First-principles data

DFT (PBEsol) run on (101) RhNi4Al5 surface (P4/mmm, No. 123), 8.5 Å slab finished: WF = 4.39 eV
r2SCAN meta-GGA run on (11-20) MnFePdNi surface (P3m1, No. 156), 7.7 Å slab (remark: doubtful) finished: WF = 4.09 eV
DFT (PBEsol) run on BaPdGe2 (R-3m), (11-20) surface, 12.8 Å film finished: WF = 3.44 eV
DFT-LDA run on (100) CaRhNiSi2 surface (I-4m2, No. 119), 4.0 Å slab finished: WF = 4.27 eV
TM run on (11-20) RuIr3 surface (R-3m, No. 166), 6.7 Å slab finished: WF = 4.60 eV
DFT (PBEsol) run on La6AlSb2, (10-10) thin film, slab thickness of about 7 Å, indexed in the ordered cell, La atoms nearest the surface replaced with Nd finished: WF = 2.90 eV
r2SCAN meta-GGA run on BaRh2In, (10-10) thin film, slab thickness of about 12 Å, indexed in the ordered cell, Rh atoms nearest the surface replaced with Ir finished: WF = 3.09 eV
DFT (PBEsol) run on NbPt4Pd2, (110) thin film, slab thickness of about 11 Å, indexed in the ordered cell, Pd atoms nearest the surface replaced with Ni finished: WF = 5.27 eV
HSE06 hybrid DFT run on (110) V4Mo5 surface (C2/m, No. 12), 11.2 Å slab finished: WF = 4.02 eV
DFT (PBEsol) run on (100) CoPt3Ni2 surface (C2/m, No. 12), 19.4 Å slab finished: WF = 5.37 eV
DFT (PBEsol) run on (100) Fe4CoPt3 surface (I4/mmm, No. 139), 7.5 Å slab finished: WF = 4.99 eV
HSE06+D3(BJ) run on TaSeTe (P3m1), sheet, 4 layers (remark: doubtful) finished: WF = 4.81 eV
TASK run on (110) Mg3PtAu2 surface (P4/mmm, No. 123), 11.2 Å slab finished: WF = 3.63 eV
r²SCAN+SOC run on (110) TiIrZn2 surface (F-43m, No. 216), 10.8 Å slab (remark: doubtful: the cell's symmetry or starting geometry may have kept it from a lower structure) finished: WF = 4.48 eV
MS-PBEl run on La2Fe3 (P-3m1), (10-10) surface, 3.5 Å film finished: WF = 3.18 eV
DFT (PBEsol) run on (100) In2GaTe3 surface (C2/m, No. 12), 19.2 Å slab finished: WF = 4.37 eV
HSE06 hybrid DFT run on (11-20) Au2Cu2Sn3Bi surface (P3m1, No. 156), 10.7 Å slab finished: WF = 4.33 eV
r2SCAN meta-GGA run on (001) Ta5Ru6Ni surface (Immm, No. 71), 12.8 Å slab finished: WF = 4.75 eV
TM run on (11-20) LaZrPd2Sb2 surface (P-3m1, No. 164), 9.1 Å slab finished: WF = 3.67 eV
TM run on TiSn2S6, Sc_Ti defect in a sheet, 1 of 4 replaced finished: WF = 6.86 eV
DFT (PBEsol) run on (010) Mo2C surface (Pnnm, No. 58), 7.8 Å slab finished: WF = 3.81 eV; vs experiment: Mo2C (phase not stated): work function = 4.74 eV
r2SCAN meta-GGA run on (010) Cr5Fe3 surface (Cmmm, No. 65), 3.9 Å slab (remark: doubtful: the cells may be in different spin or electronic states, so their differences needn't come from the stated change) finished: WF = 4.76 eV
r2SCAN meta-GGA run on Mg6CuZn (I4/mmm), (100) surface, 4.4 Å film finished: WF = 3.66 eV
DFT (PBEsol) run on (110) Mg4Cu5Zn surface (P4/mmm, No. 123), 8.7 Å slab finished: WF = 3.90 eV